Simulation summary

Sr2(BH4)I3 [Pm], wavelength: 1064 | crystal optics for second-harmonic generation (r²SCAN's bands, shifted to HSE06's gap) | 1064 nm birefringence: 0.042 | shortest phase-matched second-harmonic wavelength: 498 nm
LiCaRhH6 [F-43m, No. 216] | crystal optics for second-harmonic generation (r²SCAN's bands, shifted to HSE06's gap) | 1064 nm birefringence: 0.000
CaMgSi2N4 [I-4, No. 82], wavelength: 1064 | crystal optics for second-harmonic generation (r²SCAN's bands, shifted to HSE06's gap) | 1064 nm birefringence: 0.023
NaNbTe2 [P6_3/mmc, No. 194] | an independent-particle absorption spectrum (r²SCAN+rVV10, shifted to G0W0's gap) (remark: on G0W0's gap) | 1064 nm birefringence: 1.433 | RI at 1064 nm: 4.17
Y3BiO4Cl4 [Pmm2, No. 25], wavelength: 1064 | crystal optics for second-harmonic generation (r²SCAN+rVV10's bands, shifted to HSE06's gap) | 1064 nm birefringence: 0.086 | shortest phase-matched second-harmonic wavelength: 375 nm
Sr2H2(BH4)Br [R3m, No. 160], wavelength: 1064 | crystal optics for second-harmonic generation (r²SCAN's bands, shifted to HSE06's gap) | 1064 nm birefringence: 0.056 | shortest phase-matched second-harmonic wavelength: 401 nm
CaMgSi [P4/nmm, No. 129] | an independent-particle absorption spectrum (r²SCAN, shifted to G0W0's gap) (remark: on G0W0's gap) | 1064 nm birefringence: 0.122 | RI at 1064 nm: 3.88
TlNO3 [R3m], wavelength: 1064 | crystal optics for second-harmonic generation (r²SCAN's bands, shifted to HSE06's gap) | 1064 nm birefringence: 0.238 | shortest phase-matched second-harmonic wavelength: 282 nm